When InSi2Y5 in I4/mcm is calculated with r2SCAN meta-GGA, the atomic volume is 26.2 Å³ per atom.